DFT results

Calculations on a neutral native Ga interstitial (Ga_{i}) in BaGa [R-3m] (28-atom host supercell) with r²SCAN yield a maximum displacement of a host atom from its unrelaxed position of 0.108 angstrom. With GGA-PBEsol, we obtain for a (11-20) slab of BaPtZnIn [R3m] (film thickness 6.7 Å) a density of states within about 0.2 eV of the Fermi energy of 0.456 states/eV per atom.